Calculated properties

DFT-HSE06 run on Si on Hf's site near the interface of monoclinic HfO2(001) on amorphous SiO2, 1.3 Å from interface 1 on the m-HfO₂ side, 7-fold O-coordinated site (remark: one site in one model; shallow levels aren't counted) finished: stable charge state with the Fermi level at the VBM of monoclinic HfO₂ = 2 e, stable q for EF = CBM of monoclinic HfO₂ = -2 e